Simulation summary

According to r2SCAN, Ni8GaSb2 [C2/m, monoclinic] has a permittivity at 633 nm (ε1) of -6.4 and a permittivity at 633 nm (ε2) of 18.

According to r2SCAN, TiFeNi2 [P4/mmm, tetragonal] has a permittivity at 633 nm (ε1) of 7.3 and a permittivity at 633 nm (ε2) of 43.

According to r2SCAN, CrZn12 [I4/mmm, tetragonal] has a permittivity at 633 nm (ε1) of -8.4 and a permittivity at 633 nm (ε2) of 37.

According to r2SCAN, YPt6Ge [P4/mmm, tetragonal] has a permittivity at 633 nm (ε1) of 7.7 and a permittivity at 633 nm (ε2) of 27.

According to r2SCAN, ZrGa3 [Pm-3m, cubic] has a permittivity at 633 nm (ε1) of -7.1 and a permittivity at 633 nm (ε2) of 17.

At the r2SCAN level, La3AgAl2 [P4/mmm, tetragonal] shows a permittivity at 633 nm (ε1) of -9.6 and a permittivity at 633 nm (ε2) of 23.

According to r2SCAN, MgZr3 [Pmmn, orthorhombic] has a permittivity at 633 nm (ε1) of -1.8 and a permittivity at 633 nm (ε2) of 24.

At the r2SCAN level, LaCuGa [C2/m, monoclinic] shows a permittivity at 633 nm (ε1) of 2.1 and a permittivity at 633 nm (ε2) of 20.

At the r2SCAN+rVV10 level, La6Sb3AsS2 [C2/m, monoclinic] shows a permittivity at 633 nm (ε1) of 7.7 and a permittivity at 633 nm (ε2) of 6.8.

At the r2SCAN level, ordered Ba0.5Sr0.5Mg [P4/mmm, tetragonal] shows a permittivity at 633 nm (ε1) of -2.1 and a permittivity at 633 nm (ε2) of 12.

According to r2SCAN, NbPd2Ag [P4/mmm] has a permittivity at 633 nm (ε1) of -4.5 and a permittivity at 633 nm (ε2) of 17.

According to r2SCAN, T2-phase Ta5GeB2 has a permittivity at 633 nm (ε1) of 3.7 and a permittivity at 633 nm (ε2) of 21.